Simulation summary

| crystal | space group | case | method | remark | magnetic moment [μB/atom] | measured |
|---|---|---|---|---|---|---|
| tetragonal K2MnCl4Br2 | I4/mmm, tetragonal | - | r2SCAN+rVV10 | - | 0.33 | - |
| rhombohedral CoCu2Al4 | R-3m, rhombohedral | (11-20) slab, 6.9 Å film | GGA-PBEsol | - | 0.12 | - |
| Zr4V3Fe3W2 | R-3m | - | BEEF-vdW | - | 0.33 | - |
| orthorhombic ScInMnSe3 | Cmcm, orthorhombic | (110) slab, 7.4 Å film | HISS | not the ground state | 0.83 | - |
| tetragonal Fe2Co3Pt5 | P4/mmm, tetragonal | (110) slab, 3.8 Å film | r²SCAN | - | 1.51 | - |
| VW3O8 | Immm | - | GGA-PBEsol | - | 0.06 | - |
| MnAu5In | P4/mmm | - | TASK | - | 0.69 | - |
| tetragonal Hf4CoAg | P4/mmm, tetragonal | (110) slab, 8.9 Å film | HSE06 | - | 0.13 | - |
| tetragonal MnPd8 | I4/mmm, tetragonal | (110) slab, 11.6 Å film | GGA-PBEsol | - | 0.56 | - |
| Sc6MnAs2 | - | slab cut parallel to the (10-10) plane, about 12 Å thick (on the ordered crystal's own axes), with Hf for the outermost Sc | HSE06 | - | 0.20 | - |
| rhombohedral CoFe | R-3m, rhombohedral | - | rSCAN | - | 2.42 | CoFe (ordered CsCl type, Pm-3m): saturation moment per atom = 2.5 μB (298 K, atomically ordered, approximate value) |
| orthorhombic Fe4Co | Fmmm, orthorhombic | - | HSE06 | - | 2.59 | - |
| CrGe2F6 | P-1 | sheet, 2 layers | HISS | - | 0.44 | - |
| rhombohedral ZnMoF6 | R-3, rhombohedral | - | HSE12s | - | 0.25 | - |
| rhombohedral HoOF | - | (0001) slab, 6.3 Å film | PBEsol+U | - | 1.33 | - |
| YMn3Al4O12 | Im-3 | - | mTASK | not the ground state | 0.60 | - |
| trigonal RuNi | P3m1, trigonal | (11-20) slab, 3.9 Å film | r²SCAN | - | 0.77 | - |
| tetragonal FePtCu2 | I-4m2, tetragonal | (100) slab, 7.4 Å film | HSE06 | - | 0.92 | - |
| Fe2Ge | - | slab cut parallel to the (110) plane, about 11 Å thick, with Ru for the outermost Fe | GGA-PBEsol | - | 0.80 | - |
| orthorhombic Mn2Fe2Pd3 | Imm2, orthorhombic | - | r²SCAN | doubtful: it relaxed to a cell whose proportions differ from the given one's by over 8% | 2.06 | - |
| orthorhombic MnFe3Ni8 | Fmmm, orthorhombic | - | HSE06 | - | 1.62 | - |
| Mn2Fe2Co3 | Imm2 | (100) surface, 6.1 Å film | r²SCAN | - | 2.56 | - |
| CsHg2GaSe4 | - | slab cut parallel to the (001) plane, about 9 Å thick (on the ordered crystal's own axes), with Cu for the outermost Hg | r²SCAN | - | 0.12 | - |
| monoclinic V5S8 | C2/m, monoclinic | - | SCAN+rVV10 | - | 0.69 | - |